When a pair made of a hydrogen interstitial and substitutional silver in Si (elemental silicon) (charge -1, spin 1/2, about Cs symmetry, nucleus: Ag with 1 H at 1.76 Å and 4 Si at 2.36 to 2.79 Å, part of the defect, 2.45 Å from the atom with the most spin) is calculated with r2SCAN on HSE06 geometries (remark: not fully relaxed), the spin density integrated over the atom's Voronoi cell is 0.148 electrons. When a pair made of a carbon vacancy and magnesium on the silicon site in 4H-carborundum (4H polytype, charge +1, spin 1/2, on the hexagonal site of Si and the quasi-cubic site of C, about C1 symmetry, nucleus: C with 3 Si at 1.82 to 1.84 Å and 1 Mg at 2.09 Å, 3.39 Å from the atom with the most spin) is calculated with r2SCAN on HSE06 geometries, the spin density integrated over the atom's Voronoi cell is 0.069 electrons. When a carbon interstitial in GaAs (gallium monoarsenide) (charge 0, spin 1, about Cs symmetry, nucleus: Ga with 4 As at 2.41 to 2.44 Å, 3.52 Å from the atom with the most spin, mean of 2 alike) is calculated with PBEsol on HSE06 geometries, the spin density integrated over the atom's Voronoi cell is 0.051 electrons. We ran HSE06 hybrid DFT on interstitial Fe in alpha-quartz SiO2 (P3221) (charge +2, spin 2, about C1 symmetry, nucleus: Si with 4 O at 1.58 to 1.67 Å, 2.85 Å from the atom with the most spin, mean of 2 alike) and found that its spin density integrated over the atom's Voronoi cell is 0.001 electrons. We ran HSE06 hybrid DFT on silicon on the hafnium site in ferroelectric orthorhombic hafnium(IV) oxide (charge +1, spin 1/2, about C1 symmetry, nucleus: Hf with 7 O at 2.01 to 2.48 Å, 2.48 Å from the atom with the most spin) (remark: the electron may be partly the host's own) and found that its spin density integrated over the atom's Voronoi cell is -0.004 electrons and its d-orbital spin population in the atom's PAW sphere is -0.003 electrons. We ran DD-PBE0 on HSE06 geometries on gold on the silicon site in beta-trisilicon tetranitride (charge 0, spin 1/2, about C1 symmetry, nucleus: Si with 4 N at 1.69 to 1.74 Å, 1.69 Å from the atom with the most spin, the lower in isotropic coupling's size of 2 such) (remark: the ground state is unsure) and found that its spin density integrated over the atom's Voronoi cell is 0.010 electrons. When a pair made of a silicon vacancy and phosphorus on the germanium site in zinc-blende SiGe (an ordered alloy, charge -1, spin 1, about C3v symmetry, nucleus: Si with 4 Ge at 2.40 to 2.43 Å, 2.43 Å from the atom with the most spin, mean of 6 alike) is calculated with PBEsol on HSE06 geometries (remark: the ground state is unsure), the spin density integrated over the atom's Voronoi cell is 0.057 electrons.